Computed values

At the r2SCAN+rVV10 level, the reaction N-H* + MoO2Cl2 → N-MoO2Cl* + HCl at a full inhibitor layer of methanesulfonic acid (bound by MeSO3H + NH2* → CH3SO3* + NH3; 3.4 per nm²) on amorphous Si₃N₄ surface with 4.3 NH₂ nm⁻² and 4.3 NH nm⁻² (1.16 nm² cell) (remark: one patch of a glass that a learned potential made; the slab has a lower form) shows a QTAIM charge of the reacting N atom at the transition state of -2.00 e, a QTAIM charge of the reacting H atom at the transition state of 0.43 e, a QTAIM charge of the reacting Mo atom at the transition state of 2.56 e and a QTAIM charge of the reacting Cl atom at the transition state of -0.51 e.